Simulation summary

formula; space group; case; functional; remark; calculated Eg [eV]
B20 PdAl; -; (110) slab, 6.9 Å thick layer; HSE06; -; 0.00
tetragonal MnPd8; #139; -; HSE06; -; 0.00
rhombohedral MgCdSTe; #160; (11-20) slab, 6.5 Å thick layer; PBEsol; -; 1.87
orthorhombic Rb2PdF3Br; #38; (110) slab, 9.0 Å thick layer; r2SCAN; doubtful: the cells may differ in a second way, such as a distortion that only some of them made, so their differences needn't come from the stated change; 1.56
Hf3TaRh2; P4/mmm; (110) surface, 6.9 Å film; HSE06; -; 0.00
Rh5Cu; C2/m; (110) surface, 10.2 Å film; vdW-DF3-opt2; -; 0.00
tetragonal NiCu2Zn3; #123; -; r2SCAN; -; 0.00
RhPdAs; -; (100) film, about 8 Å thick (on the ordered crystal's own axes); PBEsol; -; 0.00
orthorhombic SrRh2Ga2; #70; (010) slab, 5.2 Å thick layer; HSE06; -; 0.00
FeGaGe; Fddd; -; HSE06; -; 0.00
Mg3HfNi4; P4/mmm; (110) surface, 6.5 Å film; HSE06; -; 0.00
monoclinic In6NSb2PAs2; #8; -; HSE06; -; 0.00